Crystal & Symmetry & System & Theory & Remark & Result & lab value \\
\hline
RuCo$_{2}$NiSi$_{8}$ & Cm & - & DFT-r2SCAN & - & D(E) averaged from about 0.4 eV below to about 0.4 eV above E$_{F}$ 0.325 states/eV per atom & - \\
TaZr2NbO8 & P-4m2 & at 7.5 GPa & DFT-PBEsol & doubtful & D(E) averaged from about 0.4 eV below to about 0.4 eV above E$_{F}$ 0.524 states/eV per atom & - \\
Ni$_{9}$Al$_{3}$C & P4/mmm & - & AM05 & - & D(E) averaged from about 0.4 eV below to about 0.4 eV above E$_{F}$ 0.649 states/eV per atom & - \\
Sc$_{2}$AlGa$_{3}$As$_{6}$ & Cm & under an applied pressure of 1.5 GPa & DFT-r2SCAN & - & D(E) averaged from about 0.4 eV below to about 0.4 eV above E$_{F}$ 0.290 states/eV per atom & - \\
SbGa$_{2}$N$_{3}$ & P3m1 & - & optB88-vdW & - & D(E) averaged from about 0.4 eV below to about 0.4 eV above E$_{F}$ 0.183 states/eV per atom & - \\
Nb$_{3}$ZrO$_{8}$ & I$\bar{4}$2m & ε$_{biax}$ = -0.75% in the (110) plane & DFT-PBE & doubtful & D(E) averaged from about 0.4 eV below to about 0.4 eV above E$_{F}$ 0.725 states/eV per atom & - \\
SbGa$_{5}$As$_{6}$ & P31m & - & DFT-r2SCAN & - & D(E) averaged from about 0.4 eV below to about 0.4 eV above E$_{F}$ 0.159 states/eV per atom & - \\
ZrHf7Si8 & Pmmm & - & DFT-r2SCAN & - & D(E) averaged from about 0.4 eV below to about 0.4 eV above E$_{F}$ 0.462 states/eV per atom & - \\
WMo$_{7}$N$_{8}$ & Cm & ε$_{biax}$ = -1.5% in the (010) plane & DFT-PBE & - & D(E) averaged from about 0.4 eV below to about 0.4 eV above E$_{F}$ 0.394 states/eV per atom; strain energy E$_{s}$ 10.21 meV/atom; average in-plane stress (σ$_{xx}$ + σ$_{yy}$)/2 (tensile > 0) -10.67 GPa & - \\
MnGa & Pm$\bar{3}$m & in the MnNi lattice & DFT (LDA) & doubtful & D(E) averaged from about 0.4 eV below to about 0.4 eV above E$_{F}$ 1.518 states/eV per atom & - \\
NbWMo$_{2}$Se$_{8}$ & Pmm2 & ε$_{biax}$ = +3% in the (010) plane & PBE+D3(BJ) & doubtful & D(E) averaged from about 0.4 eV below to about 0.4 eV above E$_{F}$ 0.266 states/eV per atom & - \\
FeB-type HfSi & Pnma & - & MS2 & - & D(E) averaged from about 0.4 eV below to about 0.4 eV above E$_{F}$ 0.258 states/eV per atom & - \\
Re$_{2}$SSe$_{3}$ & P$\bar{3}$m1 & - & DFT (LDA) & - & D(E) averaged from about 0.4 eV below to about 0.4 eV above E$_{F}$ 0.677 states/eV per atom & - \\
HfMo2TiO8 & P2/m & +1.5% uniaxial strain along [001] & r2SCAN+D3(BJ) & - & D(E) averaged from about 0.4 eV below to about 0.4 eV above E$_{F}$ 0.308 states/eV per atom; spin polarization near the Fermi level 99.36 %; highest spin moment of any atom 1.053 Bohr magnetons & - \\
La$_{4}$PbSb$_{2}$ & I$\bar{4}$2d & - & DFT-PBE & doubtful: the average over energy may be far from the value at the Fermi level itself, and can even change the other way & D(E) averaged from about 0.4 eV below to about 0.4 eV above E$_{F}$ 0.882 states/eV per atom & - \\
Ta$_{3}$NbS$_{7}$Se & P3m1 & ε$_{biax}$ = -3% in the (0001) plane & PBE+D3(BJ) & doubtful & D(E) averaged from about 0.4 eV below to about 0.4 eV above E$_{F}$ 0.631 states/eV per atom & - \\
Pb$_{3}$Si$_{3}$CGe$_{5}$ & P3m1 & in the Sn$_{3}$Si$_{3}$CGe$_{5}$ lattice & DFT (LDA) & - & D(E) averaged from about 0.4 eV below to about 0.4 eV above E$_{F}$ 0.168 states/eV per atom & - \\
rhombohedral boron subnitride B$_{13}$N$_{2}$ & - & under an applied pressure of 4 GPa & DFT-PBEsol & - & D(E) averaged from about 0.4 eV below to about 0.4 eV above E$_{F}$ 0.176 states/eV per atom & - \\
Co$_{3}$NiSi$_{8}$ & C2/m & uniaxial strain ε = -1% along [010] & DFT-r2SCAN & - & D(E) averaged from about 0.4 eV below to about 0.4 eV above E$_{F}$ 0.260 states/eV per atom; strain energy E$_{s}$ 0.901 meV/atom; σ (uniaxial, tension positive) -2.215 GPa & - \\
Mo$_{4}$SeS & P3m1 & in the Bi$_{4}$SeS lattice & rev-vdW-DF2 & - & D(E) averaged from about 0.4 eV below to about 0.4 eV above E$_{F}$ 0.773 states/eV per atom & - \\
YZn$_{4}$Al$_{8}$ & I4/mmm & - & DFT (LDA) & - & D(E) averaged from about 0.4 eV below to about 0.4 eV above E$_{F}$ 0.438 states/eV per atom & - \\
LaYCo$_{4}$Cd$_{4}$As$_{4}$ & Pm & in the LaYCo$_{4}$Au$_{4}$As$_{4}$ lattice & DFT-r2SCAN & - & D(E) averaged from about 0.4 eV below to about 0.4 eV above E$_{F}$ 0.562 states/eV per atom & - \\
Ta$_{3}$AlC$_{2}$ MAX phase & - & uniaxial strain ε = -2% along [1$\bar{1}$00] & DFT-PBE & - & D(E) averaged from about 0.4 eV below to about 0.4 eV above E$_{F}$ 0.187 states/eV per atom; strain energy E$_{s}$ 6.852 meV/atom; σ (uniaxial, tension positive) -8.318 GPa & - \\
PbSi$_{5}$Ge$_{4}$C$_{2}$ & Cm & ε$_{biax}$ = +1% in the (001) plane & SCAN & - & D(E) averaged from about 0.4 eV below to about 0.4 eV above E$_{F}$ 0.091 states/eV per atom & - \\
TaGeC2 & P3m1 & P3m1 order with 25% unlike pairs & DFT-r2SCAN & - & D(E) averaged from about 0.4 eV below to about 0.4 eV above E$_{F}$ 0.199 states/eV per atom; energy per atom referenced to the P63mc atomic arrangement -96.68 meV/atom & - \\
Ta$_{2}$Nb$_{2}$VMoN$_{6}$ & P$\bar{6}$ & uniaxial strain ε = +1% along [0001] & DFT-r2SCAN & - & D(E) averaged from about 0.4 eV below to about 0.4 eV above E$_{F}$ 0.340 states/eV per atom; strain energy E$_{s}$ 1.834 meV/atom; σ (uniaxial, tension positive) 5.432 GPa & - \\
Co$_{2}$Pt$_{5}$RuSi$_{8}$ & Cm & - & DFT-r2SCAN & - & D(E) averaged from about 0.4 eV below to about 0.4 eV above E$_{F}$ 0.217 states/eV per atom & - \\
IrNi & R$\bar{3}$m & - & DFT (LDA) & - & D(E) averaged from about 0.4 eV below to about 0.4 eV above E$_{F}$ 1.477 states/eV per atom & - \\
CoNi & Fd$\bar{3}$m & - & revTPSS & - & D(E) averaged from about 0.4 eV below to about 0.4 eV above E$_{F}$ 1.093 states/eV per atom; spin polarization near the Fermi level -69.19 %; highest spin moment of any atom 1.635 Bohr magnetons & CoNi (Fm-3m): ordered moment = 1.8 μB (for Co, neutron diffraction) \\
NiAs-type CrSb & - & non-spin-polarized & DFT (LDA) & - & D(E) averaged from about 0.4 eV below to about 0.4 eV above E$_{F}$ 1.307 states/eV per atom & - \\
TiNb & R$\bar{3}$m & - & PW91 & - & D(E) averaged from about 0.4 eV below to about 0.4 eV above E$_{F}$ 1.652 states/eV per atom & - \\
ZrTa$_{3}$C$_{4}$ & C2/m & - & DFT-PBEsol & - & D(E) averaged from about 0.4 eV below to about 0.4 eV above E$_{F}$ 0.289 states/eV per atom & - \\